DFT results

Compound & Space group & System & Method & Remark & Result & measured \\
\hline
In4AsP3 & Pm-3m & +1% uniaxial strain along [110] & GFN1-xTB (tight binding) & without LO-TO splitting & maximum zone-center phonon frequency (no LO-TO splitting) 277 cm-1 & - \\
rhombohedral AuNi4 & R-3m & P = 6 GPa & DFT-PBEsol & - & magnetization M 0.5 μ_B/atom & - \\
hexagonal CuSnZr & P-6m2 & - & SevenNet-0 (machine-learned potential) & - & cell volume per atom 19 Å^3/atom & - \\
rutile GeO2 & P42/mnm & +5.4% shear deformation between [001] and [100] & DFT-r2SCAN & without LO-TO splitting & maximum zone-center phonon frequency (no LO-TO splitting) 858 cm-1 & unstrained GeO2 (rutile, P42/mnm): highest zone-centre phonon 870 cm⁻¹ (B2g Raman) \\